Na2CaOF2 (space group P4/mmm) (-0.5% uniaxial strain along [001]) was studied in PET-MAD-S 1.6+D3(BJ) (machine-learned potential), where its elastic strain energy equals 0.231 meV atom⁻¹ and its uniaxial stress (tension positive) equals -0.903 GPa.

TlGaPAs (space group Pmm2) (+0.75% biaxial strain in the (001) plane) was studied in PBEsol, where its elastic strain energy equals 0.683 meV atom⁻¹ and its mean in-plane stress σ∥ (positive = tensile) equals 0.645 GPa.

Fe2Co2Pd (space group I4mm) (+2.25% biaxial strain in the (100) plane, other dimensions held) was studied in EAM (force field), where its elastic strain energy equals 13.33 meV atom⁻¹ and its mean in-plane stress σ∥ (positive = tensile) equals 7.485 GPa.

Within SevenNet-0+D3(BJ) (machine-learned potential), MgZn6O7 (space group No. 160) (+3% equibiaxial strain in (0001)) is found to have an elastic strain energy of 15.28 meV atom⁻¹ and a mean in-plane stress σ∥ (positive = tensile) of 6.621 GPa.

Within MACE-MPA-0 (machine-learned potential), sphalerite zinc selenide (-3% equibiaxial strain in (001)) is found to have an elastic strain energy of 9.771 meV atom⁻¹ and a mean in-plane stress σ∥ (positive = tensile) of -2.241 GPa.

KZnLaH6 (space group P3m1) (+4.5% shear strain between [0001] and [1-100]) was studied in PBE, where its elastic strain energy equals 2.215 meV atom⁻¹ and its shearing stress (τ) equals 1.309 GPa.

TaVN2 (space group No. 174) (-1% equibiaxial strain in (0001)) was studied in PET-OMAD-S (machine-learned potential), where its elastic strain energy equals 4.185 meV atom⁻¹ and its mean in-plane stress σ∥ (positive = tensile) equals -6.539 GPa.

Within GFN1-xTB (tight binding), Pb7Bi4Se13 (space group No. 12) (ε = +1% along [100], all other strain components zero) is found to have an elastic strain energy of 0.809 meV atom⁻¹ and a uniaxial stress (tension positive) of 0.989 GPa.